DFT results

HfPdCuAl in F-43m; r²SCAN (remark: metallic, and in good metals electrons carry most of the heat); Pugh's ratio B/G: 3.78; longitudinal sound velocity: 4.64 km/s; transverse sound velocity: 2.05 km/s; average acoustic velocity: 2.31 km/s; θ_D: 276 K; minimum lattice thermal conductivity: 0.78 W/(m K)
Zr2PdCu3In2 in P-4m2; r²SCAN; mean atomic volume: 17 Å3/atom